Calculated properties

| crystal | symmetry | case | theory | remark | result |
|---|---|---|---|---|---|
| CsHoCdTe3 | Cmcm, orthorhombic | Cs on the Cd site | HSE06 | 4f levels left out | trap level Et − Ev (0/+) 0.54 eV; trap depth Ec − Et (0/+) 1.65 eV |
| defect zinc-blende Si3P4 | - | Ge atom occupying a P lattice site | HSE06 | - | trap level Et − Ev (0/+) 0.49 eV; trap depth Ec − Et (0/+) 0.53 eV |
| Si2N2O | Cmc21 | B on Si's site next to interstitial H | PBE0 | - | trap level Et − Ev (0/+) 0.52 eV |
| chalcopyrite zinc silicon arsenide | - | As on the Zn site | HSE06 | - | trap level Et − Ev (+/2+) 0.24 eV; trap depth Ec − Et (+/2+) 1.52 eV; trap level Et − Ev (0/+) 1.20 eV; trap depth Ec − Et (0/+) 0.57 eV; trap level Et − Ev (−/0) 1.31 eV; trap depth Ec − Et (−/0) 0.46 eV |